DFT results

Within SevenNet-0 (machine-learned potential), the (010) facet of tantalum pentoxide (Cmmm) (13.0 Å thick film) is found to have a surface energy of 0.61 J/m².
Within r²SCAN, the (112̄0) facet of GeSi₂C₂Sn (P3m1) (7.0 Å thick film) is found to have a surface energy of 1.15 J/m².
The (100) facet of Hf₄N₃ (I4/mmm) (11.3 Å thick film) was studied in GGA-PBEsol (remark: doubtful: it includes the strain energy of another functional's geometry), where its surface energy equals 1.93 J/m².
The (0001) facet of Mg₂CaSb₂ (P3̄m1) (14.9 Å thick film) was studied in PET-OMAD-S (machine-learned potential), where its surface energy equals 0.57 J/m².
Within GGA-PBE, the (112̄0) facet of NbZrBSi (R3m) (6.8 Å thick film) is found to have a surface energy of 2.33 J/m².
Within Stillinger-Weber (force field), the (112̄0) facet of ordered ZnS₀.₅Se₀.₅ (R3m) (7.9 Å thick film) is found to have a surface energy of 1.04 J/m².
The (112̄0) facet of hexagonal iron telluride (P6₃/mmc) (6.0 Å thick film) was studied in MACE-MPA-0 (machine-learned potential), where its surface energy equals 0.65 J/m².
Within LDA, the (010) facet of NiPdGeSi (Pmc2₁) (11.8 Å thick film) is found to have a surface energy of 1.92 J/m².
The (110) facet of Li₂ClF (P4/mmm) (11.8 Å thick film) was studied in SevenNet-0 (machine-learned potential), where its surface energy equals -0.10 J/m².
Within GGA-PBE, the (110) facet of ordered TiGa₀.₅Al₀.₅ (Pmmm) (4.6 Å thick film) (remark: doubtful: it includes the strain energy of another functional's geometry) is found to have a surface energy of 1.68 J/m².
The (001) facet of vanadium dioxide(R) (4.3 Å thick film) was studied in r²SCAN (remark: doubtful: it includes the strain energy of another functional's geometry), where its surface energy equals 1.75 J/m².
The (100) facet of ordered Ge₀.₅Si₀.₅O₂ (Pmn2₁) (4.2 Å thick film) was studied in SevenNet-0+D3(BJ) (machine-learned potential), where its surface energy equals 2.16 J/m².
Within r2SCAN+D3(BJ), the (100) surface of Ga2Al3P2As3 (Imm2) (8.0 Å film) (remark: doubtful: it includes the strain energy of another functional's geometry) is found to have a surface energy of 1.00 J/m².
Within GGA-PBEsol, the (001) facet of AuPd (P2/m) (18.4 Å thick film) is found to have a surface energy of 1.35 J/m².
The (101̄0) facet of Mn₃CrTe₄ (P3̄m1) (3.6 Å thick film) was studied in GGA-PBE (remark: not the ground state; doubtful: it includes the strain energy of another functional's geometry), where its surface energy equals 0.37 J/m².
Within r²SCAN, the (110) facet of Al₃Cu₂Ag (P2/m) (9.5 Å thick film) is found to have a surface energy of 0.79 J/m².
Within GGA-PBE, the (112̄0) facet of NiCoFe (P3m1) (4.0 Å thick film) is found to have a surface energy of 2.07 J/m².
The (010) facet of ordered Sc₀.₅Al₀.₅N (C2/m) (4.5 Å thick film) was studied in BLYP (remark: doubtful: it includes the strain energy of another functional's geometry), where its surface energy equals 2.73 J/m².
Within PET-OMAD-S (machine-learned potential), the (110) facet of orthorhombic tridymite (silica) (C222₁) (4.4 Å thick film) is found to have a surface energy of 0.55 J/m². Experimentally, SiO2 (phase not stated) has a mean surface energy of 0.2577 J/m² (powder, filler surface in air, sum of dispersion and polar components, gravimetric wetting measurement).
Within GGA-PBEsol, the (0001) facet of dhcp cobalt (4.0 Å thick film) is found to have a surface energy of 2.43 J/m². Experiment gives Co (phase not stated) a mean surface energy of 2.282 J/m² (high temperature, printed temperature unit doubtful).
Within PET-MAD-S 1.6 (machine-learned potential), the (311) facet of fcc ruthenium (6.9 Å thick film) is found to have a surface energy of 3.03 J/m².
The (111) facet of Zr₃Mg (Pm3̄m) (5.1 Å thick film) was studied in PET-OMat-S (machine-learned potential), where its surface energy equals 1.32 J/m².
The (010) facet of WGeSi (Cmcm) (12.1 Å thick film) was studied in GGA-PBE, where its surface energy equals 1.80 J/m².
Within LDA (VWN), the (0001) facet of 4H-silver (16.5 Å thick film) (remark: doubtful: it includes the strain energy of another functional's geometry) is found to have a surface energy of 1.15 J/m². When Ag (Fm-3m) is measured, the mean surface energy is 1.13 J/m².
The (110) surface of In6Sn (C2/m) (9.7 Å film) was studied in PET-OMAD-S (machine-learned potential) (remark: doubtful), where its surface energy equals 0.44 J/m².
The (001) facet of pyrite-type germanium dioxide (9.5 Å thick film) was studied in GGA-PBE, where its surface energy equals 0.79 J/m².
Within MACE-MPA-0 (machine-learned potential), the (010) facet of ordered Ba₀.₅Sr₀.₅ (Cmmm) (10.1 Å thick film) is found to have a surface energy of 0.26 J/m².
The (001) surface of TiRuGe (P4/nmm) (6.1 Å film) was studied in MACE-MPA-0 (machine-learned potential), where its surface energy equals 1.20 J/m².
The (112̄0) facet of mercury (P6/mmm) (5.6 Å thick film) was studied in PET-OMat-S (machine-learned potential), where its surface energy equals 0.05 J/m².
The (001) surface of rutile SnO2 (P42/mnm) (4.9 Å film) was studied in PET-MAD-S 1.6 (machine-learned potential), where its surface energy equals 2.28 J/m².
The (101) facet of Al₃Cu₂ (I4/mmm) (5.4 Å thick film) was studied in GGA-PBEsol, where its surface energy equals 1.34 J/m².
The (100) facet of Ni₂LaGe₂ (I4/mmm) (8.3 Å thick film) was studied in GGA-PBEsol, where its surface energy equals 1.41 J/m².